DFT results

At the GGA-PBE level, Na3GaO3 (C2/m, no. 12) shows a mean electron effective mass of 0.36 electron masses.